Computed values

Formula, Theory, Remark, Thermochemical threshold energy at 0 K [eV]
gas-phase dissociative electron attachment e⁻ + AlMe(SH) → Al(SH) + CH3⁻, CCSD(T)//ωB97X-D3(BJ), not checked against measurements, 1.61
the gas-phase dissociative ionization e⁻ + MoBr2(CO) → MoBr2 + CO⁺ + 2 e⁻, ωB97M-V//ωB97X-D3(BJ), not checked against measurements, 15.24
the gas-phase ion-pair formation e⁻ + HfCpBr2 → HfCpBr⁺ + Br⁻ + e⁻, B2GP-PLYP-D3(BJ)//ωB97X-D3(BJ), not checked against measurements, 7.86
gas-phase DEA reaction GeO(OH)2 + e⁻ → Ge(OH)2⁻ + O, r²SCAN-D4//ωB97X-D3(BJ), not checked against measurements, 3.42
gas-phase dissociative electron attachment e⁻ + FeCpCl(CO)2 → FeCl(CO)2⁻ + Cp, r²SCAN-D4//ωB97X-D3(BJ), not checked against measurements; the double hybrid and the other functionals disagree, 0.54
gas-phase DEA reaction IrF(CO) + e⁻ → Ir(CO) + F⁻, PBE0-D3(BJ)//ωB97X-D3(BJ), not checked against measurements, 0.96
the gas-phase dissociative ionization e⁻ + TaOF3 → TaOF2 + F⁺ + 2 e⁻, r²SCAN-D4//ωB97X-D3(BJ), not checked against measurements, 24.11
gas-phase dissociative ionization e⁻ + PH2(OiPr) → PH2 + OiPr⁺ (rearranged) + 2 e⁻, ωB97M-V//ωB97X-D3(BJ), not checked against measurements, 8.99
the gas-phase ion-pair formation e⁻ + BCl(NEt2) → B(NEt2)⁺ + Cl⁻ + e⁻, B2GP-PLYP-D3(BJ)//ωB97X-D3(BJ), not checked against measurements, 8.15
gas-phase dissociative electron attachment e⁻ + GaMe3(AsH3) → GaMe2(AsH3)⁻ + CH3, r²SCAN-D4//ωB97X-D3(BJ), not checked against measurements, 2.05
the gas-phase dissociative electron attachment e⁻ + Si(O)HBr → SiOBr⁻ + H, B2GP-PLYP-D3(BJ)//ωB97X-D3(BJ), not checked against measurements, 0.20
electron attachment to an isolated GeH3(NCO) molecule with dissociation into neutral GeH3 and the NCO⁻ anion, r²SCAN-D4//ωB97X-D3(BJ), not checked against measurements, 0.64
"e + BF2Cl → F + BFCl+ + 2e (dissociative ionization, gas phase)", ωB97M-V//ωB97X-D3(BJ), not checked against measurements, 15.00
gas-phase DEA reaction IrH(PF3)4 + e⁻ → Ir(PF3)4 + H⁻, B2GP-PLYP-D3(BJ)//ωB97X-D3(BJ), not checked against measurements, 3.01
the gas-phase dissociative ionization e⁻ + SiH2(OH) → SiH2⁺ + OH + 2 e⁻, ωB97M-V//ωB97X-D3(BJ), not checked against measurements, 13.17
gas-phase DEA reaction SnBrI2 + e⁻ → SnI2⁻ + Br, r²SCAN-D4//ωB97X-D3(BJ), not checked against measurements, -0.16
process BH3(g) + e⁻ → BH2(g) + H⁺(g) + 2e⁻, PBE0-D3(BJ)//ωB97X-D3(BJ), not checked against measurements, 17.95
gas-phase dissociative ionization e⁻ + ZrCl2(OiPr) → ZrCl2 + OiPr⁺ (rearranged) + 2 e⁻, ωB97M-V//ωB97X-D3(BJ), not checked against measurements, 10.90
gas-phase dissociative ionization e⁻ + InMe2(OAc) → InMe2⁺ + OAc + 2 e⁻, PBE0-D3(BJ)//ωB97X-D3(BJ), not checked against measurements, 10.15
electron-impact cracking of Mg(O2CH)2 gas to Mg(O2CH)⁺ + O2CH + 2e⁻, PBE0-D3(BJ)//ωB97X-D3(BJ), not checked against measurements, 12.44
"dissociative electron ionisation of an isolated VI molecule into V⁺, neutral I and 2 outgoing electrons", ωB97M-V//ωB97X-D3(BJ), "not checked against measurements; includes a large, rough spin-orbit shift", 9.52
gas-phase DEA reaction GeClI + e⁻ → GeI + Cl⁻, r²SCAN-D4//ωB97X-D3(BJ), not checked against measurements, 0.41
gas-phase ion-pair formation e⁻ + Mo(NtBu)(NMe2)2 → Mo(NtBu)(NMe2)⁺ + NMe2⁻ + e⁻, ωB97M-V//ωB97X-D3(BJ), not checked against measurements; a ground state's spin is unsure, 8.95
fragmentation of gaseous Rh(NH3) into Rh⁻ and NH3 upon electron attachment, PBE0-D3(BJ)//ωB97X-D3(BJ), not checked against measurements; an atom's spin-orbit lowering may be too small, -0.15